DFT results

At the PBEsol (partly with r2SCAN force constants) + T-matrix and Boltzmann transport level, Hf at the C position in 4H-SiC (4H crystal, +2 charged defects at 1E20 cm^-3, Hf relaxes away from the C h-site, interstitial-like with an adjacent vacancy, no scattering by free electrons or holes, direction-averaged) (remark: the same calculation in r2SCAN missed its lab check on dopants that give free carriers; from a small supercell, whose images affect the defect strongly) shows a lattice thermal conductivity at 300 K (with only the defect's mass change) of 128 W/(m K).